DFT results

| crystal | space group | measured | theory | result |
|---|---|---|---|---|
| AlIn₃Sr₃ | C2/m | - | r2SCAN+rVV10 | ρ 4.72 g cm⁻³; formation energy with respect to competing phases 19 meV per atom; cohesive energy per atom 3.01 eV per atom; N(EF) 0.63 per eV per atom |
| MoSb2O6 | C2/m | - | r2SCAN+rVV10 | ρ 5.96 g cm⁻³; formation energy with respect to competing phases 116 meV per atom; cohesive energy per atom 4.81 eV per atom |
| HgMg₁₅B₁₄₄N₁₆ | R3m | - | r2SCAN | ρ 2.80 g cm⁻³; formation energy with respect to competing phases 10 meV per atom; cohesive energy per atom 6.06 eV per atom |
| Bi₂Sr₃BaO | I4mm | - | r2SCAN | ρ 5.95 g cm⁻³; formation energy with respect to competing phases -3 meV per atom; cohesive energy per atom 3.86 eV per atom |
| Sn₃GaHf₅ | P6₃/mcm | - | r2SCAN | ρ 11.77 g cm⁻³; formation energy with respect to competing phases -57 meV per atom; cohesive energy per atom 5.47 eV per atom; N(EF) 0.53 per eV per atom |
| Ni₂CaLiAs₂ | P3̄m1 | - | r2SCAN | ρ 5.52 g cm⁻³; formation energy with respect to competing phases 18 meV per atom; cohesive energy per atom 3.88 eV per atom; N(EF) 0.55 per eV per atom |
| Sn₂SbTe₄ | C2/m | - | r2SCAN+rVV10 | ρ 6.19 g cm⁻³; formation energy with respect to competing phases 57 meV per atom; cohesive energy per atom 2.98 eV per atom; N(EF) 0.35 per eV per atom |
| AgSrP | P6₃/mmc | - | r2SCAN | ρ 5.38 g cm⁻³; formation energy with respect to competing phases -56 meV per atom; cohesive energy per atom 3.58 eV per atom |
| CuPtNi₂ | P4/mmm | - | r2SCAN | ρ 12.93 g cm⁻³; formation energy with respect to competing phases 46 meV per atom; cohesive energy per atom 4.79 eV per atom; N(EF) 0.77 per eV per atom |
| Rh₃Pu | Pm3̄m | - | r2SCAN | ρ 14.15 g cm⁻³; formation energy with respect to competing phases -59 meV per atom; cohesive energy per atom 5.41 eV per atom; N(EF) 0.83 per eV per atom |
| α-Ti₃O₅ | - | Ti3O5 (monoclinic, C2/m): density 4.24 g/cm³ (theoretical density) | r2SCAN | ρ 4.02 g cm⁻³; formation energy with respect to competing phases 5 meV per atom; N(EF) 0.33 per eV per atom |
| Ga₂SrSb₂ | R3̄m | - | r2SCAN | ρ 5.29 g cm⁻³; formation energy with respect to competing phases 11 meV per atom; cohesive energy per atom 3.11 eV per atom; N(EF) 0.02 per eV per atom |